First-principles data

tetragonal Ba2ZrO4 (001)/tetragonal tin dioxide (100) interface, fit 2
functional: r²SCAN+rVV10 with HSE06 band edges
valence offset (film less substrate): 2.59 eV
conduction offset (film less substrate): 4.35 eV

tetragonal AgIn5Se8 (001)/tetragonal InGaAs2 (001) [zincblende (100)] interface
functional: r²SCAN+rVV10 with HSE06 band edges
valence offset (film less substrate): -1.56 eV
conduction offset (film less substrate): -0.939 eV

cubic gallium nitride (110)/tetragonal hafnium oxide (100) interface
functional: r²SCAN+rVV10 with HSE06 band edges
valence offset (film less substrate): 1.53 eV
conduction offset (film less substrate): -1.77 eV
observed: the interface of GaN with HfO2: valence band offset = 0.3 eV (in size), conduction band offset = 0.9 eV (HfO2's edge is the higher, PEALD HfO2, XPS)

hafnium oxide (100) (Pca21)/silica (110) (I-42d) interface
functional: r²SCAN+rVV10 with HSE06 band edges
valence offset (film less substrate): 1.40 eV
conduction offset (film less substrate): -0.385 eV

P63mc GaN(11-20) on P31c Si3N4(10-10)
functional: r²SCAN+rVV10 with HSE06 band edges
valence offset (film less substrate): -0.474 eV
conduction offset (film less substrate): -3.42 eV
observed: the interface of GaN with Si3N4: valence band offset = 0.4 eV (Si3N4's edge is the higher, (0001) face, type II alignment, on GaN (0001), photoemission), conduction band offset = 2.5 eV (Si3N4's edge is the higher, MBE film, in situ XPS)

cubic potassium iodide (110)/orthorhombic La3TaO7 (110) interface, fit 2
functional: r²SCAN+rVV10 with HSE06 band edges
valence offset (film less substrate): -0.202 eV
conduction offset (film less substrate): -0.418 eV

tetragonal copper aluminum diselenide (101)/tetragonal copper indium sulfide (101) interface
functional: r²SCAN+rVV10 with HSE06 band edges
valence offset (film less substrate): -0.0480 eV
conduction offset (film less substrate): 1.07 eV

tetragonal tin monoxide (001)/cubic barium telluride (100) interface
functional: r²SCAN+rVV10 with HSE06 band edges
valence offset (film less substrate): 0.449 eV
conduction offset (film less substrate): -1.35 eV

monoclinic gadolinium niobate (010)/tetragonal calcium peroxide (001) interface, fit 2
functional: r²SCAN+rVV10 with HSE06 band edges
remark: 4f levels left out
valence offset (film less substrate): -1.78 eV
conduction offset (film less substrate): -1.71 eV

tetragonal barium peroxide (001)/orthorhombic silicon disulfide (010) interface
functional: r²SCAN+rVV10 with HSE06 band edges
valence offset (film less substrate): 1.30 eV
conduction offset (film less substrate): 1.28 eV

P4/nmm SrTiN2(001) on Fm-3m SrO(100)
functional: r²SCAN+rVV10 with HSE06 band edges
valence offset (film less substrate): 1.77 eV
conduction offset (film less substrate): -1.08 eV

cubic sodium selenide (111)/cubic strontium chloride (111) interface, fit 2
functional: r²SCAN+rVV10 with HSE06 band edges
valence offset (film less substrate): 3.33 eV
conduction offset (film less substrate): -0.371 eV

cubic lead fluoride (110)/monoclinic hafnium trisulfide (001) interface
functional: r²SCAN+rVV10 with HSE06 band edges
valence offset (film less substrate): -0.549 eV
conduction offset (film less substrate): 2.94 eV

cubic sodium selenide (110)/cubic indium arsenide (110) interface, fit 3
functional: r²SCAN+rVV10 with HSE06 band edges
valence offset (film less substrate): -1.66 eV
conduction offset (film less substrate): 0.997 eV

rhombohedral aluminum fluoride (01-12)/orthorhombic silver metagermanate (010) interface, fit 2
functional: r²SCAN+rVV10 with HSE06 band edges
valence offset (film less substrate): -5.28 eV
conduction offset (film less substrate): 4.22 eV

orthorhombic calcium metaniobate (110)/cubic silicon (100) interface, fit 3
functional: r²SCAN+rVV10 with HSE06 band edges
valence offset (film less substrate): -3.92 eV
conduction offset (film less substrate): 0.253 eV